NaBiHf2O6 in Fm-3m was studied in SevenNet-l3i5 (machine-learned potential), where its longitudinal sound velocity vl (polycrystalline) equals 5.726 km s⁻¹, its vt (polycrystal) equals 3.019 km s⁻¹ and its Debye temperature ΘD from the average sound velocity equals 418.1 K. wurtzite boron phosphide was studied in HSE03, where its calculated electronic band gap equals 1.57 eV. In experiments on BP (adamantine, F-43m), the band gap is 2.0 eV (300 K). SnMoTe4 in P21/m was studied in PBE+D3(BJ), where its enthalpy of formation equals -0.08 eV/atom. Within GGA-PBEsol, manganese selenide in P63/mmc (under uniaxial strain of +0.5% in the [0001] direction) is found to have a length of lattice vector a of 3.674 angstrom, a unit-cell edge length c of 6.077 angstrom, a D_calc of 6.262 g/cm3, a nearest-neighbor distance averaged over all atoms of 2.609 angstrom, a shortest Se nearest-neighbour distance of 2.609 angstrom and a longest center-to-vertex distance in the Se coordination polyhedron of 2.609 angstrom. Experimentally, unstrained MnSe (Fm-3m) has a density of 5.55 g/cm³ (288 K). Experimentally, unstrained MnSe (NiAs type, P63/mmc) has a = 3.87, c = 6.3 Å (powder, 4.2 K, neutron diffraction). Within GGA-PBEsol, Ge7Si5 in Cm is found to have a shortest Ge nearest-neighbour distance of 2.395 angstrom and a longest center-to-vertex distance in the Ge coordination polyhedron of 2.466 angstrom. HfZrVS6 in P3m1 was studied in PBE+D3(BJ), where its maximum atom-resolved spin moment equals 1.148 μ_B. Within PBE0+D3(BJ), ordered In0.125Ga0.625Sc0.25N in P-42m (under uniaxial strain of +2% in the [001] direction) is found to have a calculated electronic band gap of 3.88 eV. Within GGA-PBEsol, ordered Ba0.5Sr0.5TiO3 in P4/mmm is found to have a calculated electronic band gap of 1.76 eV. Experiment gives Ba0.5Sr0.5TiO3 (alloy, Pm-3m) an optical gap of 3.2 eV (film, spin-coated at 8000 rpm on Si(100), annealed 850 C, reflectance Tauc plot).